DFT results

According to r2SCAN+rVV10, a (11-20)-oriented surface of In3Ga2As4Sb (R3m) (film thickness 6.4 Å) has a calculated energy gap of 0.61 eV.
At the MEAM (force field) level, the (100) surface of VNi3 (Pmmn) (8.1 Å film) shows a surface energy γ of 1.99 J/m^2.
According to BEEF-vdW, a (10-10)-oriented surface of PdAuIn2 (P-3m1) (film thickness 14.5 Å) has a WF of 4.13 eV.
According to PBEsol, a (10-11)-oriented surface of PtAg (R-3m) (film thickness 7.2 Å) has a surface energy γ of 1.61 J/m^2.
At the PBEsol level, In substituting for Ge in Ba2GeP2 (P21/c) (1 in 8) (remark: doubtful) shows a calculated largest energy gap near the Fermi level of 0.316 eV.
According to PBEsol, GaAl4P2As3 (Imm2) has a hole effective mass (harmonic mean over directions) of 0.265 m_e, a shear modulus (VRH average) of 42.77 GPa, a polycrystalline Young's modulus (Hill) of 108.3 GPa, a Hill-averaged Poisson ratio of 0.267 and a Vickers hardness (empirical model) of 6.458 GPa.
According to r2SCAN, KNaPH (P3m1) has an atomic volume of 22.9 Å³ per atom.
At the PBEsol level, Ba2Cu3O5 (Cmmm) shows an atomic volume of 14.7 Å³ per atom.
According to HSE06, a neutral F-site vacancy (V_F) (5-fold site) in Cs2MoF5 (P4/mmm) (32-atom supercell) has a calculated largest energy gap near the Fermi level of 2.693 eV, a calculated energy separation between the highest filled and lowest empty states of 2.693 eV, a net magnetic moment of the simulation cell (spin only) of 1 Bohr magnetons and a maximum local spin moment of 3.050 Bohr magnetons.
At the WC level, a (11-20)-oriented surface of Y3Sc2 (R-3m) (film thickness 5.1 Å) (remark: doubtful: it includes the strain energy of another functional's geometry) shows a surface energy γ of 1.31 J/m^2.
At the vdW-DF2 level, a neutral Sb-site vacancy (V_Sb) in Ba5Sb3 (P63/mcm) (32-atom supercell) shows a N(E) within ~0.4 eV of EF of 0.567 states/eV per atom.
At the HSE06 level, a neutral Nb-site vacancy (V_Nb) (site 2 of 6) in Nb14WPt (Cmmm) (32-atom supercell, elemental reference states) (remark: doubtful: it includes the strain energy of another functional's geometry) shows a formation enthalpy of 3.17 eV.
At the PET-MAD-S 1.6 (machine-learned potential) level, Zr4MoW3Si4 (C2/m) shows a shear modulus (VRH average) of 74.45 GPa, a polycrystalline Young's modulus (Hill) of 195.8 GPa, a Γ-point frequency of the computational cell's topmost phonon branch of 364.7 cm⁻¹, a Hill-averaged Poisson ratio of 0.315, a longitudinal sound speed in the polycrystalline material of 5.507 km s⁻¹ and a polycrystalline transverse sound velocity of 2.863 km s⁻¹.
At the LAK level, a (11-20)-oriented surface of ZnAlAsSe (R3m) (film thickness 8.0 Å) shows an ionization energy of 5.92 eV.
At the PBEsol level, a (001)-oriented surface of Cs2PuO2Cl4 (C2/m) (film thickness 17.7 Å) shows an ionization energy of 5.60 eV.
At the HSE06 level, a neutral In-site vacancy (V_In) in GdPdIn (P31m) (27-atom supercell, elemental reference states) (remark: doubtful: it includes the strain energy of another functional's geometry) shows a formation enthalpy of 2.04 eV.
According to r2SCAN+SOC, a neutral As-site vacancy (V_As) (site 1 of 2) in TaNb5As2P4 (P1) (48-atom supercell, elemental reference states) (remark: doubtful: it includes the strain energy of another functional's geometry) has a formation enthalpy of 4.00 eV.
According to PET-OMat-S (machine-learned potential), Au replacing Mg (Au_Mg) in Mg2CdZn2O5 (I-4m2) (on 1 of 10 sublattice sites) has a substitution energy E_sub of 6.25 eV.
According to MS1, a (10-10)-oriented surface of NbIrIn (P-62m) (film thickness 20.0 Å) (remark: doubtful: it includes the strain energy of another functional's geometry) has a surface energy γ of 2.15 J/m^2.
According to EV93, the (101) surface of SrYSe2F (P4/nmm) (7.8 Å film) has an ionization energy of 3.80 eV.
According to HSE03, La3AgAl3Ge2 (P31m) has a N(E) within ~0.4 eV of EF of 0.383 states/eV per atom.
According to r2SCAN+rVV10, Fe replacing Pt (Fe_Pt) (site 5 of 5) in Pt5Se9Te (P1) (on 1 of 10 sublattice sites) has a N(E) within ~0.4 eV of EF of 0.217 states/eV per atom, a spin polarisation near the Fermi level of -17.42 %, a net magnetic moment of the simulation cell (spin only) of 1.145 Bohr magnetons and a maximum local spin moment of 1.463 Bohr magnetons.
At the revTPSS level, Co2Ga2Sn (P-3m1) shows a N(E) within ~0.4 eV of EF of 0.727 states/eV per atom.
According to HSEsol, Cd replacing Al (Cd_Al) in Zr2InAl (I4/mmm) (on 1 of 8 sublattice sites) has a N(E) within ~0.4 eV of EF of 0.523 states/eV per atom.
At the r2SCAN level, a (010)-oriented surface of SrN (C2/m) (film thickness 9.3 Å) shows a surface energy γ of 0.84 J/m^2.
According to PBEsol, NaHF2 (Pnnm) has a calculated energy gap of 7.09 eV.
At the mBEEF level, a neutral Ga vacancy in Ca5GaGe2 (I4/mcm) (32-atom cell, from the pure elements) (remark: doubtful: it includes the strain energy of another functional's geometry) shows a formation enthalpy of 0.99 eV.
According to r2SCAN, Hf6MnAs2 (P-62m) has a N(E) within ~0.4 eV of EF of 0.620 states/eV per atom, a spin polarisation near the Fermi level of -3.77 % and a maximum local spin moment of 1.921 Bohr magnetons.
At the rev-vdW-DF2 level, Sc4Te3SeCl4 (Fmm2) shows a calculated energy gap of 0.42 eV.
According to r2SCAN, AgCu6In (P-6m2) has a unit-cell parameter a of 5.362 Å and a c of 4.299 Å.
At the PBEsol level, In replacing Ge (In_Ge) in Y2GeMoO8 (I-4) (on 1 of 4 sublattice sites) shows a net magnetic moment of the simulation cell (spin only) of 1 Bohr magnetons and a maximum local spin moment of 0.115 Bohr magnetons.
At the HSE06 level, a neutral Tl vacancy in Na2LiTlCl6 (R3) (40-atom cell) shows a calculated largest energy gap near the Fermi level of 2.563 eV, a calculated energy separation between the highest filled and lowest empty states of 2.563 eV, a net magnetic moment of the simulation cell (spin only) of 3 Bohr magnetons and a maximum local spin moment of 0.440 Bohr magnetons.